First-principles data

Pt2SnS3Se3 (space group P3m1, no. 156), (0001) biaxial strain, ε∥ = -2.4%, ε⊥ = 0 by PET-OMat-S+D3(BJ) (machine-learned potential) (remark: doubtful: it relaxed to a cell whose proportions differ from the given one's by over 8%) -> elastic strain energy 15.85 meV atom⁻¹, average in-plane normal stress (+ tensile, − compressive) -5.545 GPa
TiBiF6 (space group R-3, no. 148), +1.5% [0001] uniaxial strain by PET-OMat-S (machine-learned potential) (remark: doubtful: it relaxed to a cell whose proportions differ from the given one's by over 8%) -> elastic strain energy 0.311 meV atom⁻¹, uniaxial stress σ (positive in tension) 0.353 GPa
antiperovskite SnBa3O (space group Pm-3m, no. 221), under uniaxial strain of +3% in the [001] direction, other dimensions fixed by r²SCAN -> elastic strain energy 5.454 meV atom⁻¹, uniaxial stress σ (positive in tension) 1.950 GPa
AlSiO3 (space group P-31m, no. 162), +2% [1-100] uniaxial strain by SevenNet-l3i5+D3(BJ) (machine-learned potential) -> elastic strain energy 3.834 meV atom⁻¹, uniaxial stress σ (positive in tension) 5.500 GPa
Mn2NiIn3 (space group P4/mmm), +2% biaxial strain in the (110) plane by SevenNet-0 (machine-learned potential) -> elastic strain energy 4.114 meV atom⁻¹, average in-plane normal stress (+ tensile, − compressive) 1.842 GPa
C12H16CdN2S8 (space group C2/m), -1.6% biaxial strain in the (010) plane by rVV10 -> elastic strain energy 0.629 meV atom⁻¹, average in-plane normal stress (+ tensile, − compressive) -0.458 GPa
Pb3Te2Br2 (space group C2/m, no. 12), (001) biaxial strain, ε∥ = +1.5%, ε⊥ = 0 by PET-MAD-S 1.6 (machine-learned potential) -> elastic strain energy 2.408 meV atom⁻¹, average in-plane normal stress (+ tensile, − compressive) 0.652 GPa
SnCdAsSb (space group Cc, no. 9), +2% [001] uniaxial strain by r²SCAN -> elastic strain energy 2.306 meV atom⁻¹, uniaxial stress σ (positive in tension) 1.218 GPa
TlCuO2 (space group P63/mmc), +1.5% biaxial strain in the (0001) plane by SevenNet-l3i5 (machine-learned potential) -> elastic strain energy 2.748 meV atom⁻¹, average in-plane normal stress (+ tensile, − compressive) 1.811 GPa
Ga2SeS (space group Cm), -3% uniaxial strain along [100] by r²SCAN+D3(BJ) -> elastic strain energy 4.019 meV atom⁻¹, uniaxial stress σ (positive in tension) -1.938 GPa
NiCoSi4 (space group Pmmn, no. 59), biaxial ε∥ = -1.5%, (100) plane by MACE-MPA-0 (machine-learned potential) -> elastic strain energy 6.074 meV atom⁻¹, average in-plane normal stress (+ tensile, − compressive) -5.076 GPa
Ti3NbMn4 (space group Pmmm), +2.25% shear strain between [010] and [100] by PET-OMat-S (machine-learned potential) -> elastic strain energy 1.098 meV atom⁻¹, shear stress σs 1.125 GPa
VTiN2 (space group C2/m, no. 12), +0.75% [001] uniaxial strain by GFN1-xTB (tight binding) -> elastic strain energy 0.214 meV atom⁻¹, uniaxial stress σ (positive in tension) 1.270 GPa
IrSbTe (space group P213, no. 198), biaxial ε∥ = +2%, (111) plane by HSE06 (remark: doubtful: two programs disagree under PBEsol) -> elastic strain energy 14.16 meV atom⁻¹
AgHgSI (space group Pmma), +2.4% biaxial strain in the (001) plane by r²SCAN -> elastic strain energy 2.588 meV atom⁻¹, average in-plane normal stress (+ tensile, − compressive) 0.621 GPa
Ge7Si (space group P-4m2, no. 115), biaxial ε∥ = -1.6%, (001) plane by GFN1-xTB (tight binding) -> elastic strain energy 4.240 meV atom⁻¹, average in-plane normal stress (+ tensile, − compressive) -1.772 GPa